Simulation summary

r²SCAN run on chalcopyrite MgGeAs₂, temperature: 100 finished: c-axis phonon thermal conductivity κph at T = 100 K (Boltzmann transport equation, r²SCAN meta-GGA) = 69.73 W/m·K
r²SCAN run on K₂SiAs₂ (Ibam, no. 72), temperature: 100 finished: c-axis phonon thermal conductivity κph at T = 100 K (Boltzmann transport equation, r²SCAN meta-GGA) = 8.10 W/m·K